r2SCAN meta-GGA run on Cd2Ru(CN)6 (cadmium hexacyanoruthenate(II)) (space group P-31m) finished: dNN(C–N) = 1.17 Å, dNN(Ru–C) = 2.00 Å, dNN(Cd–N) = 2.36 Å
r2SCAN meta-GGA run on Ti4W2Al3C3 (space group C2/c) finished: dNN(W–C) = 2.06 Å, dNN(Ti–C) = 2.10 Å, dNN(W–Al) = 2.79 Å
r2SCAN+rVV10 run on Y2PdTe3 (space group Pnma) finished: dNN(Pd–Te) = 2.61 Å, dNN(Y–Pd) = 3.10 Å, dNN(Y–Te) = 3.14 Å
r2SCAN meta-GGA run on BaAg4 (space group Fmmm) finished: minimum Ag–Ag interatomic distance = 2.71 Å, dNN(Ba–Ag) = 3.60 Å
r2SCAN meta-GGA run on ordered Rb1.5Na0.5ZnF4 (space group P-3m1) finished: dNN(Zn–F) = 1.85 Å, dNN(Na–F) = 2.26 Å, dNN(Rb–F) = 2.62 Å
r2SCAN+rVV10 run on Tl2ZnSnBr6 (space group R-3) finished: dNN(Zn–Br) = 2.60 Å, dNN(Sn–Br) = 2.92 Å, dNN(Tl–Br) = 3.31 Å
r2SCAN+rVV10 run on Ba4BiAsBr2 (space group P2/m) finished: dNN(Ba–As) = 3.27 Å, dNN(Ba–Bi) = 3.40 Å, dNN(Ba–Br) = 3.47 Å
r2SCAN meta-GGA run on Ca8Al3 (space group P-1) finished: dNN(Ca–Al) = 3.14 Å
r2SCAN meta-GGA run on Y12Fe3In2 (space group I4/mmm) finished: minimum Fe–Fe interatomic distance = 2.33 Å, dNN(Y–Fe) = 2.90 Å, dNN(Y–In) = 3.15 Å
r2SCAN meta-GGA run on BaTiRuP2 (space group I-4m2) finished: dNN(Ru–P) = 2.43 Å, dNN(Ti–P) = 2.43 Å, dNN(Ba–P) = 3.37 Å
r2SCAN+rVV10 run on Tl2Ge2S5 (space group C2/c) finished: dNN(Ge–S) = 2.14 Å, dNN(Tl–S) = 3.02 Å
r2SCAN meta-GGA run on MnAg4Au3 (space group C2/m) finished: minimum Ag–Ag interatomic distance = 2.85 Å, minimum Au–Au interatomic distance = 2.86 Å, dNN(Mn–Au) = 2.87 Å
r2SCAN meta-GGA run on Bi2TiO5 (space group Pnma) finished: dNN(Ti–O) = 1.77 Å, dNN(Bi–O) = 2.15 Å
r2SCAN+rVV10 run on C12H8Cl2CoN4S2 (space group P-1) finished: dNN(C–H) = 1.08 Å, dNN(C–N) = 1.17 Å, minimum C–C interatomic distance = 1.38 Å, dNN(C–S) = 1.62 Å, dNN(C–Cl) = 1.72 Å, dNN(Co–N) = 1.88 Å
r2SCAN meta-GGA run on HfTa5 (space group Cmmm) finished: minimum Ta–Ta interatomic distance = 2.82 Å, dNN(Hf–Ta) = 2.90 Å
r2SCAN+rVV10 run on HgAsS2Br (space group P21/m) finished: dNN(As–S) = 2.23 Å, dNN(Hg–S) = 2.38 Å, dNN(Hg–Br) = 2.50 Å
r2SCAN meta-GGA run on Sc2SiC (space group C2/c) finished: dNN(Sc–C) = 2.23 Å, minimum Si–Si interatomic distance = 2.43 Å
r2SCAN+U run on CuCrTeO6 (space group P42nm) finished: dNN(Te–O) = 1.92 Å, dNN(Cr–O) = 1.95 Å, dNN(Cu–O) = 1.97 Å
r2SCAN meta-GGA run on FrCOF3 (space group P21/c) finished: dNN(C–O) = 1.22 Å, dNN(C–F) = 1.41 Å, dNN(Fr–O) = 3.14 Å
r2SCAN meta-GGA run on La4AgGaO (space group Cmcm) finished: dNN(La–O) = 2.51 Å, dNN(La–Ag) = 2.88 Å, dNN(La–Ga) = 2.98 Å
r2SCAN meta-GGA run on MnZn3 (space group P63/mmc) finished: dNN(Mn–Zn) = 2.67 Å
r2SCAN meta-GGA run on CaH4P2O8 (space group P-1) finished: dNN(H–O) = 0.99 Å, dNN(P–O) = 1.49 Å, dNN(Ca–O) = 2.29 Å
r2SCAN meta-GGA run on BaEu(OH)2Cl2 (space group P3m1) finished: dNN(O–H) = 0.97 Å, dNN(Eu–O) = 2.54 Å, dNN(Ba–O) = 2.59 Å, dNN(H–Cl) = 2.87 Å
r2SCAN meta-GGA run on Y2Co2Zn (space group P4/mbm) finished: minimum Co–Co interatomic distance = 2.22 Å, dNN(Co–Zn) = 2.76 Å, dNN(Y–Co) = 2.83 Å
r2SCAN meta-GGA run on Sc2HfIr3 (space group P4/mmm) finished: dNN(Sc–Ir) = 2.78 Å, dNN(Hf–Ir) = 2.79 Å
r2SCAN+rVV10 run on KAuPuSe3 (space group Cmcm) finished: dNN(Au–Se) = 2.54 Å, dNN(Pu–Se) = 2.86 Å, dNN(K–Se) = 3.31 Å
r2SCAN meta-GGA run on Ag2CrO4 (space group Fd-3m) finished: dNN(Cr–O) = 1.66 Å, dNN(Ag–O) = 2.43 Å
r2SCAN meta-GGA run on BaCuInS3 (space group Cmcm) finished: dNN(Cu–S) = 2.34 Å, dNN(In–S) = 2.67 Å, dNN(Ba–S) = 3.13 Å
r2SCAN meta-GGA run on AcH3F6 (space group R3m) finished: dNN(H–F) = 1.03 Å, dNN(Ac–F) = 2.51 Å
r2SCAN meta-GGA run on ScRh6Ir (space group Fm-3m) finished: dNN(Rh–Ir) = 2.72 Å, dNN(Sc–Rh) = 2.72 Å
r2SCAN meta-GGA run on HfV2Mn3 (space group P4/mmm) finished: dNN(V–Mn) = 2.56 Å, dNN(Hf–Mn) = 2.90 Å
r2SCAN meta-GGA run on Mn2TaGa (space group P4/mmm) finished: dNN(Mn–Ga) = 2.66 Å, dNN(Mn–Ta) = 2.66 Å